Computed values

formula & symmetry & system & theory & remark & result \\
\hline
MoTaN$_{2}$ & Pmn2$_{1}$ & - & PET-MAD-S 1.6 (machine-learned potential) & - & Voigt–Reuss–Hill shear modulus 72.03 GPa; aggregate Young's modulus Y (VRH) 197.3 GPa; Voigt-Reuss-Hill Poisson ratio ν$_{VRH}$ 0.369; longitudinal sound velocity v$_{l}$ (polycrystalline) 5.838 km/s; polycrystalline transverse sound velocity 2.656 km/s; Θ$_{D}$ (elastic) 385.2 K \\
AgLi$_{2}$As & P6$_{3}$/mmc & - & PET-OMat-S (machine-learned potential) & - & Voigt–Reuss–Hill shear modulus 24.08 GPa; aggregate Young's modulus Y (VRH) 61.44 GPa; elastic modulus C$_{11}$ 101.8 GPa; elastic modulus C$_{12}$ 55.84 GPa; elastic modulus C$_{13}$ 5.92 GPa; elastic modulus C$_{33}$ 86.12 GPa \\
Pd$_{3}$NiW & Cm & - & SevenNet-0 (machine-learned potential) & - & Voigt–Reuss–Hill shear modulus 43.24 GPa; aggregate Young's modulus Y (VRH) 120.9 GPa; highest Γ-point phonon frequency of the simulation cell 204.4 1/cm; ΔE$_{mix}$ vs. I4/m WPd$_{4}$ and I4/m WNi$_{4}$ 36.71 meV/atom; Voigt-Reuss-Hill Poisson ratio ν$_{VRH}$ 0.399; longitudinal sound velocity v$_{l}$ (polycrystalline) 4.445 km/s \\
SrMo2Si2C & P4/mmm & - & PET-OMAD-S (machine-learned potential) & - & Voigt–Reuss–Hill shear modulus 93.99 GPa; aggregate Young's modulus Y (VRH) 230.8 GPa; elastic modulus C$_{11}$ 356.8 GPa; elastic modulus C$_{12}$ 59.12 GPa; elastic modulus C$_{13}$ 64.55 GPa; elastic modulus C$_{33}$ 213.3 GPa \\
Mg$_{2}$SiGeSb$_{4}$ & I-4 & - & SevenNet-l3i5 (machine-learned potential) & - & Voigt–Reuss–Hill shear modulus 12.51 GPa; aggregate Young's modulus Y (VRH) 34.01 GPa; highest Γ-point phonon frequency of the simulation cell 297.3 1/cm; ΔE$_{mix}$ vs. I-42d MgGeSb$_{2}$ and I-42d MgSiSb$_{2}$ -1.866 meV/atom; Voigt-Reuss-Hill Poisson ratio ν$_{VRH}$ 0.360; longitudinal sound velocity v$_{l}$ (polycrystalline) 3.727 km/s \\
Ni$_{2}$Zr$_{2}$Y & I4/mmm & - & MACE-MPA-0 (machine-learned potential) & doubtful: it relaxed to a cell whose proportions differ from the given one's by over 8% & Voigt–Reuss–Hill shear modulus 21.69 GPa; aggregate Young's modulus Y (VRH) 60.34 GPa; elastic modulus C$_{11}$ 106.8 GPa; elastic modulus C$_{12}$ 82.77 GPa; elastic modulus C$_{13}$ 83.52 GPa; elastic modulus C$_{33}$ 118.2 GPa \\
In$_{3}$CoNi$_{2}$ & Cmmm & - & MACE-MPA-0 (machine-learned potential) & - & Voigt–Reuss–Hill shear modulus 43.03 GPa; aggregate Young's modulus Y (VRH) 111.3 GPa; Voigt-Reuss-Hill Poisson ratio ν$_{VRH}$ 0.293; longitudinal sound velocity v$_{l}$ (polycrystalline) 4.235 km/s; polycrystalline transverse sound velocity 2.291 km/s; Θ$_{D}$ (elastic) 292.7 K \\
TlAgNa$_{2}$Br$_{6}$ & R3 & - & PET-OMat-S (machine-learned potential) & - & Voigt–Reuss–Hill shear modulus 6.13 GPa; aggregate Young's modulus Y (VRH) 16.81 GPa; elastic modulus C$_{11}$ 30.13 GPa; elastic modulus C$_{12}$ 18.20 GPa; elastic modulus C$_{13}$ 16.94 GPa; elastic modulus C$_{33}$ 31.06 GPa \\
ZnB2GeO6 & R-3 & - & MACE-MPA-0 (machine-learned potential) & - & Voigt–Reuss–Hill shear modulus 79.10 GPa; aggregate Young's modulus Y (VRH) 203.8 GPa; elastic modulus C$_{11}$ 364.3 GPa; elastic modulus C$_{12}$ 119.6 GPa; elastic modulus C$_{13}$ 72.37 GPa; elastic modulus C$_{33}$ 234.8 GPa \\
CaRbCsH$_{4}$ & I4mm & - & PET-OMAD-S+D3(BJ) (machine-learned potential) & - & Voigt–Reuss–Hill shear modulus 15.29 GPa; aggregate Young's modulus Y (VRH) 36.62 GPa; elastic modulus C$_{11}$ 45.09 GPa; elastic modulus C$_{12}$ 8.74 GPa; elastic modulus C$_{13}$ 7.61 GPa; elastic modulus C$_{33}$ 43.67 GPa \\
ordered AlP$_{0.75}$As$_{0.25}$ & P-4m2 & - & MACE-MPA-0 (machine-learned potential) & - & Voigt–Reuss–Hill shear modulus 42.75 GPa; aggregate Young's modulus Y (VRH) 111.4 GPa; elastic modulus C$_{11}$ 161.4 GPa; elastic modulus C$_{12}$ 44.15 GPa; elastic modulus C$_{13}$ 77.00 GPa; elastic modulus C$_{33}$ 129.1 GPa \\
AlCd$_{4}$ & Immm & - & PET-OMAD-S (machine-learned potential) & - & Voigt–Reuss–Hill shear modulus 10.30 GPa; aggregate Young's modulus Y (VRH) 29.12 GPa; Voigt-Reuss-Hill Poisson ratio ν$_{VRH}$ 0.413; longitudinal sound velocity v$_{l}$ (polycrystalline) 2.997 km/s; polycrystalline transverse sound velocity 1.151 km/s; Θ$_{D}$ (elastic) 142.3 K \\
NbRb$_{3}$O$_{4}$ & I4/mmm & - & MACE-MPA-0 (machine-learned potential) & - & Voigt–Reuss–Hill shear modulus 31.31 GPa; aggregate Young's modulus Y (VRH) 81.24 GPa; elastic modulus C$_{11}$ 125.5 GPa; elastic modulus C$_{12}$ 54.08 GPa; elastic modulus C$_{13}$ 42.65 GPa; elastic modulus C$_{33}$ 85.86 GPa \\
GaAl6P3As4 & C2/m & - & PET-OMat-S (machine-learned potential) & - & Voigt–Reuss–Hill shear modulus 42.86 GPa; aggregate Young's modulus Y (VRH) 109.9 GPa; Voigt-Reuss-Hill Poisson ratio ν$_{VRH}$ 0.282; longitudinal sound velocity v$_{l}$ (polycrystalline) 5.824 km/s; polycrystalline transverse sound velocity 3.211 km/s; Θ$_{D}$ (elastic) 407.9 K \\
LiNa$_{3}$Cs$_{2}$F$_{6}$ & C2 & - & DFT-PBEsol & - & Voigt–Reuss–Hill shear modulus 15.49 GPa; aggregate Young's modulus Y (VRH) 40.59 GPa; highest Γ-point phonon frequency of the simulation cell 385.8 1/cm; ΔE$_{mix}$ vs. Immm CsNa$_{2}$F$_{3}$ and Immm CsLi$_{2}$F$_{3}$ 8.98 meV/atom; Voigt-Reuss-Hill Poisson ratio ν$_{VRH}$ 0.310; longitudinal sound velocity v$_{l}$ (polycrystalline) 3.818 km/s \\
Rb2PdF6 & P-3m1 & - & DFT-PBEsol & - & Voigt–Reuss–Hill shear modulus 10.75 GPa; aggregate Young's modulus Y (VRH) 27.91 GPa; elastic modulus C$_{11}$ 49.41 GPa; elastic modulus C$_{12}$ 17.72 GPa; elastic modulus C$_{13}$ 12.47 GPa \\
HgBa$_{2}$S$_{2}$Br$_{2}$ & C2/m & - & SevenNet-0 (machine-learned potential) & - & Voigt–Reuss–Hill shear modulus 3.61 GPa; aggregate Young's modulus Y (VRH) 9.41 GPa; highest Γ-point phonon frequency of the simulation cell 350.0 1/cm; Voigt-Reuss-Hill Poisson ratio ν$_{VRH}$ 0.304; longitudinal sound velocity v$_{l}$ (polycrystalline) 1.798 km/s; polycrystalline transverse sound velocity 0.954 km/s \\
SnPdBaSi$_{2}$ & I4mm & - & SevenNet-l3i5 (machine-learned potential) & - & Voigt–Reuss–Hill shear modulus 19.22 GPa; aggregate Young's modulus Y (VRH) 52.29 GPa; elastic modulus C$_{11}$ 95.98 GPa; elastic modulus C$_{12}$ 47.45 GPa; elastic modulus C$_{13}$ 50.73 GPa; elastic modulus C$_{33}$ 75.85 GPa \\
CTiV & P3m1 & (1+1) SL & PET-MAD-S 1.6 (machine-learned potential) & doubtful: the cell is unstable against strain in DFT & Voigt–Reuss–Hill shear modulus 51.26 GPa; aggregate Young's modulus Y (VRH) 139.4 GPa; Voigt-Reuss-Hill Poisson ratio ν$_{VRH}$ 0.360; longitudinal sound velocity v$_{l}$ (polycrystalline) 6.736 km/s; polycrystalline transverse sound velocity 3.149 km/s; Θ$_{D}$ (elastic) 462.8 K \\
CaAg2Sn3 & P6/mmm & - & MACE-MPA-0 (machine-learned potential) & - & Voigt–Reuss–Hill shear modulus 8.18 GPa; aggregate Young's modulus Y (VRH) 23.09 GPa; elastic modulus C$_{11}$ 58.09 GPa; elastic modulus C$_{12}$ 35.77 GPa; elastic modulus C$_{13}$ 32.63 GPa; elastic modulus C$_{33}$ 77.93 GPa \\
GaAl$_{2}$Co$_{2}$Ir & I4/mmm & - & SevenNet-l3i5 (machine-learned potential) & - & Voigt–Reuss–Hill shear modulus 64.58 GPa; aggregate Young's modulus Y (VRH) 174.1 GPa; highest Γ-point phonon frequency of the simulation cell 337.7 1/cm; ΔE$_{mix}$ vs. P4/mmm IrCo$_{2}$Al$_{3}$ and P4/mmm IrCo$_{2}$Ga$_{3}$ 11.37 meV/atom; Voigt-Reuss-Hill Poisson ratio ν$_{VRH}$ 0.348; longitudinal sound velocity v$_{l}$ (polycrystalline) 5.372 km/s \\
MgCa$_{2}$NSb & P4/mmm & - & DFT-PBEsol & - & Voigt–Reuss–Hill shear modulus 55.85 GPa; aggregate Young's modulus Y (VRH) 131.4 GPa; elastic modulus C$_{11}$ 140.6 GPa; elastic modulus C$_{12}$ 17.09 GPa; elastic modulus C$_{13}$ 39.43 GPa; elastic modulus C$_{33}$ 136.5 GPa \\
Pt$_{2}$Cu$_{5}$Fe & I4/mmm & - & EAM (force field) & not the ground state & Voigt–Reuss–Hill shear modulus 47.42 GPa; aggregate Young's modulus Y (VRH) 129.4 GPa; highest Γ-point phonon frequency of the simulation cell 277.1 1/cm; Voigt-Reuss-Hill Poisson ratio ν$_{VRH}$ 0.365; longitudinal sound velocity v$_{l}$ (polycrystalline) 4.081 km/s; polycrystalline transverse sound velocity 1.883 km/s \\
Al$_{3}$P$_{2}$As & Imm2 & - & GFN1-xTB (tight binding) & - & Voigt–Reuss–Hill shear modulus 35.37 GPa; aggregate Young's modulus Y (VRH) 90.71 GPa; Voigt-Reuss-Hill Poisson ratio ν$_{VRH}$ 0.282; H$_{V}$ (empirical estimate) 5.341 GPa; longitudinal sound velocity v$_{l}$ (polycrystalline) 6.437 km/s; polycrystalline transverse sound velocity 3.546 km/s \\
TiNb$_{2}$HfC$_{4}$ & P2/m & - & PET-OMat-S (machine-learned potential) & - & Voigt–Reuss–Hill shear modulus 173.4 GPa; aggregate Young's modulus Y (VRH) 426.0 GPa; Voigt-Reuss-Hill Poisson ratio ν$_{VRH}$ 0.228; longitudinal sound velocity v$_{l}$ (polycrystalline) 7.663 km/s; polycrystalline transverse sound velocity 4.550 km/s; Θ$_{D}$ (elastic) 666.5 K \\
LiTa2NbO8 & Cm & - & DFT-PBEsol & - & Voigt–Reuss–Hill shear modulus 50.55 GPa; aggregate Young's modulus Y (VRH) 133.8 GPa; highest Γ-point phonon frequency of the simulation cell 949.8 1/cm; ΔE$_{mix}$ vs. Cm LiNb$_{3}$O$_{8}$ and Cm LiTa$_{3}$O$_{8}$ 7.554 meV/atom; Voigt-Reuss-Hill Poisson ratio ν$_{VRH}$ 0.323; longitudinal sound velocity v$_{l}$ (polycrystalline) 5.612 km/s \\
BaSrCu2S2F2 & P4mm & - & PET-MAD-S 1.6 (machine-learned potential) & - & Voigt–Reuss–Hill shear modulus 30.89 GPa; aggregate Young's modulus Y (VRH) 80.47 GPa; elastic modulus C$_{11}$ 119.1 GPa; elastic modulus C$_{12}$ 36.26 GPa; elastic modulus C$_{13}$ 50.97 GPa; elastic modulus C$_{33}$ 96.49 GPa \\
AlPt$_{2}$Hf$_{2}$Sb & I-42d & - & DFT-PBEsol & - & Voigt–Reuss–Hill shear modulus 68.21 GPa; aggregate Young's modulus Y (VRH) 178.0 GPa; elastic modulus C$_{11}$ 227.3 GPa; elastic modulus C$_{12}$ 116.0 GPa; elastic modulus C$_{13}$ 113.8 GPa \\
Cd$_{2}$GeSe$_{4}$ & I-42m & - & MACE-MPA-0 (machine-learned potential) & - & Voigt–Reuss–Hill shear modulus 11.63 GPa; aggregate Young's modulus Y (VRH) 30.22 GPa; elastic modulus C$_{11}$ 34.62 GPa; elastic modulus C$_{12}$ 15.74 GPa; elastic modulus C$_{13}$ 22.61 GPa; elastic modulus C$_{33}$ 37.05 GPa \\
PtW$_{5}$ & Cmmm & - & PET-OMat-S (machine-learned potential) & - & Voigt–Reuss–Hill shear modulus 86.40 GPa; aggregate Young's modulus Y (VRH) 235.4 GPa; Voigt-Reuss-Hill Poisson ratio ν$_{VRH}$ 0.362; longitudinal sound velocity v$_{l}$ (polycrystalline) 4.564 km/s; polycrystalline transverse sound velocity 2.123 km/s; Θ$_{D}$ (elastic) 281.9 K \\
Cu$_{6}$NiPt & P4/mmm & - & MACE-MPA-0 (machine-learned potential) & - & Voigt–Reuss–Hill shear modulus 57.90 GPa; aggregate Young's modulus Y (VRH) 154.1 GPa; elastic modulus C$_{11}$ 192.6 GPa; elastic modulus C$_{12}$ 130.2 GPa; elastic modulus C$_{13}$ 132.5 GPa; elastic modulus C$_{33}$ 185.6 GPa \\
Nb$_{5}$Mn$_{2}$ & R-3m & - & SevenNet-l3i5 (machine-learned potential) & - & Voigt–Reuss–Hill shear modulus 27.25 GPa; aggregate Young's modulus Y (VRH) 77.91 GPa; elastic modulus C$_{11}$ 219.9 GPa; elastic modulus C$_{12}$ 155.9 GPa; elastic modulus C$_{13}$ 160.5 GPa; elastic modulus C$_{33}$ 271.2 GPa \\